First-principles data

1. amorphous HfO₂ with 6.7 OH per 100 Å² of surface, H2 adsorbed on a full inhibitor layer of ethanol (bound by EtOH + OH* → C2H5O* + H2O; 5.9 per nm²), at a gas pressure of 10 Pa, in a 1.19 nm² simulation cell: transition-state theory on HSE06-D3(BJ)//r2SCAN+rVV10 (remark: r2SCAN+rVV10 missed its lab check on layers' densities and losses; one patch of a glass that a learned potential made; the reference surface relaxed to a lower form) log10(θ) at adsorption-desorption equilibrium for the intact molecule, 250 °C, reactions ignored -8.5
2. Al(CH₃)₂Cl on Al-terminated θ-CuAl₂(001): RPBE//rev-vdW-DF2 (remark: the same calculation in rev-vdW-DF2 missed its lab check) energy of adsorption (negative = exothermic) -0.57 eV, ΔE_form (ref. Al(s), CH₄(g), HCl(g), H₂(g)) -0.32 eV